First-principles data

1. TlGd(CO3)2 in #15: r2SCAN meta-GGA formation energy -2.06 eV per atom
2. Zr4VRu5 in #123: r2SCAN meta-GGA V-site V_zz -4.85 ×10²¹ V/m², EFG asymmetry parameter η at the V site 0.09, V quadrupolar coupling constant C_Q (absolute value) 6.10 MHz, frequency of the uppermost V NQR line 1.31 MHz
3. PuIn in #123: r2SCAN meta-GGA N(E_F) including spin-orbit coupling 1.01 per eV per atom
4. AgCo2Se4 in #227: r2SCAN meta-GGA L* value 73, colour parameter a* -2, CIELAB b* (+ yellow, − blue) 4, CIELAB chroma C* 4
5. ScPdAl in #62: r2SCAN meta-GGA formation energy -0.89 eV per atom
6. ScZrCSe in P-3m1: r2SCAN meta-GGA elastic constant C11 270 GPa, elastic constant C12 72.3 GPa, elastic constant C13 75.0 GPa, elastic constant C33 274 GPa, elastic constant C44 103 GPa, elastic constant C14 5.2 GPa
7. FeTa2Se5 in #63: r2SCAN+rVV10 bulk modulus B_0 36 GPa
8. CdIrAsO6 in P-31c: r2SCAN meta-GGA Néel temperature 195 K, magnetic transition temperature (MFA) 323 K, Curie–Weiss θ 293 K, spin-wave bandwidth 140 meV, maximum magnon velocity 8.9 km s⁻¹, smallest spin wave velocity 2.9 km s⁻¹